Computed values

orthorhombic BiPtTe [Pmn21, #31] by r2SCAN+rVV10 → shortest Pt–Te bond length 2.70 Å, shortest Bi–Pt bond length 2.77 Å
monoclinic AgCuScCl6 [C2/c, #15] by r2SCAN+U → shortest Cu–Cl bond length 2.32 Å, shortest Sc–Cl bond length 2.43 Å, shortest Ag–Cl bond length 2.57 Å
orthorhombic ordered Cd0.75Zn0.25O [Cmmm, #65] by r²SCAN → shortest Zn–O bond length 2.09 Å, shortest Cd–O bond length 2.29 Å
tetragonal PdPt2Ag [P4/mmm, #123] by r²SCAN → shortest Pd–Ag bond length 2.77 Å, distance between nearest platinum atoms 2.77 Å
hexagonal CaVB4 [P6/mmm, #191] by r²SCAN → distance between nearest boron atoms 1.76 Å, shortest V–B bond length 2.32 Å, shortest Ca–B bond length 2.73 Å
BaCd11 [I41/amd] by r²SCAN → distance between nearest cadmium atoms 2.92 Å, shortest Ba–Cd bond length 3.71 Å
monoclinic Rh4Zn5Ge [C2/m, #12] by r²SCAN → shortest Rh–Ge bond length 2.50 Å, shortest Rh–Zn bond length 2.53 Å, shortest Zn–Ge bond length 2.62 Å
monoclinic Hf4Ti2Ge3C3 [C2/c, #15] by r²SCAN → shortest Ti–C bond length 2.16 Å, shortest Hf–C bond length 2.25 Å, shortest Ti–Ge bond length 2.74 Å
orthorhombic Mg5In2Sn [Immm, #71] by r²SCAN → shortest Mg–In bond length 3.16 Å, distance between nearest magnesium atoms 3.16 Å, shortest Mg–Sn bond length 3.16 Å
tetragonal Tl2SeBr2Cl4 [I4/m, #87] by r2SCAN+rVV10 → shortest Se–Cl bond length 2.41 Å, shortest Se–Br bond length 2.57 Å, shortest Tl–Cl bond length 3.41 Å
orthorhombic ordered Mg1.5Zn0.5In [Ibam, #72] by r²SCAN → shortest Zn–In bond length 2.83 Å, shortest Mg–In bond length 2.90 Å
V12AlAs3 [Pmmm] by r²SCAN → distance between nearest vanadium atoms 2.34 Å, shortest V–As bond length 2.62 Å, shortest V–Al bond length 2.65 Å
monoclinic Cs2YPuS4 [P2/m, #10] by r2SCAN+rVV10 → shortest Y–S bond length 2.77 Å, shortest Pu–S bond length 2.81 Å, shortest Cs–S bond length 3.45 Å
tetragonal Zr5Si3 [I4/mcm, #140] by r²SCAN → distance between nearest silicon atoms 2.51 Å, shortest Zr–Si bond length 2.75 Å
orthorhombic Pd2Pt3Al3 [Immm, #71] by r²SCAN → shortest Pd–Al bond length 2.46 Å, shortest Pt–Al bond length 2.55 Å
triclinic RbIrF6 [P-1, #2] by r²SCAN → shortest Ir–F bond length 1.88 Å, shortest Rb–F bond length 2.93 Å
La4SiSbN [Cmcm] by r2SCAN+rVV10 → shortest La–N bond length 2.39 Å, shortest La–Si bond length 3.12 Å, shortest La–Sb bond length 3.32 Å
monoclinic Ca2AgSn2 [C2/m, #12] by r²SCAN → shortest Ag–Sn bond length 2.76 Å, shortest Ca–Sn bond length 3.28 Å
triclinic Li2CaNpBr8 [P-1, #2] by r2SCAN+rVV10 → shortest Li–Br bond length 2.48 Å, shortest Np–Br bond length 2.72 Å, shortest Ca–Br bond length 2.83 Å
Sr2Pd4Sn3Ge [P-4m2] by r²SCAN → shortest Pd–Ge bond length 2.64 Å, shortest Pd–Sn bond length 2.64 Å, shortest Sr–Sn bond length 3.49 Å
tetragonal HfBi4 [P4/mcc, #124] by r2SCAN+rVV10 → distance between nearest hafnium atoms 2.93 Å, shortest Hf–Bi bond length 3.07 Å
Mn3Ni4Sn [R-3m] by r²SCAN → shortest Mn–Ni bond length 2.46 Å, shortest Ni–Sn bond length 2.62 Å
K3GeF7 [P4/mbm] by r²SCAN → shortest Ge–F bond length 1.80 Å, shortest K–F bond length 2.62 Å
monoclinic Na2Cu(AsO4)(CO3) [P21/m, #11] by r²SCAN → shortest C–O bond length 1.24 Å, shortest As–O bond length 1.68 Å, shortest Cu–O bond length 1.97 Å, shortest Na–O bond length 2.27 Å
rhombohedral SrZrAs2 [R3m, #160] by r2SCAN+rVV10 → shortest Zr–As bond length 2.75 Å, shortest Sr–As bond length 3.07 Å
trigonal TbYCF2 [P3m1, #156] by r²SCAN → shortest Y–F bond length 2.38 Å, shortest Tb–F bond length 2.39 Å, shortest Y–C bond length 2.52 Å
monoclinic NaMoSiO5 [C2/c, #15] by r2SCAN+U → shortest Si–O bond length 1.63 Å, shortest Mo–O bond length 1.90 Å, shortest Na–O bond length 2.30 Å
monoclinic LiCaUN3 [P21/m, #11] by r²SCAN → shortest U–N bond length 2.01 Å, shortest Li–N bond length 2.03 Å, shortest Ca–N bond length 2.37 Å
tetragonal Y2InSn2 [P4/mbm, #127] by r²SCAN → distance between nearest tin atoms 2.86 Å, shortest In–Sn bond length 3.07 Å, shortest Y–Sn bond length 3.08 Å
SrLa4Si3O13 [P63] by r²SCAN → shortest Si–O bond length 1.62 Å, shortest La–O bond length 2.32 Å, shortest Sr–O bond length 2.53 Å
monoclinic Ag2CuInF6 [P21/c, #14] by r²SCAN → shortest Cu–F bond length 2.01 Å, shortest In–F bond length 2.09 Å, shortest Ag–F bond length 2.44 Å
triclinic CsSrMnI6 [P1, #1] by r2SCAN+U+rVV10 → shortest Mn–I bond length 2.68 Å, distance between nearest iodine atoms 2.93 Å, shortest Sr–I bond length 3.23 Å, shortest Cs–I bond length 3.82 Å